Computed values

* rhombohedral BaTiO3 (space group R3m), Na on Ti's site: DFT (r2SCAN) QTAIM charge of the Na atom with the defect in the 0 charge state 0.85 e, QTAIM charge of the Na atom with the defect in the -1 charge state 0.86 e, QTAIM charge of the Na atom with the defect in the -3 charge state 0.85 e
* orthorhombic strontium bismuth tantalate (space group Cmc21, orthorhombic), Na_Sr defect: DFT (r2SCAN) QTAIM charge of the Na atom with the defect in the +1 charge state 0.90 e, QTAIM charge of the Na atom with the defect in the -1 charge state 0.90 e
* MgZnO2 (space group Pmc21), interstitial Na, an ordered alloy: DFT (r2SCAN) QTAIM charge of the Na atom with the defect in the +1 charge state 0.82 e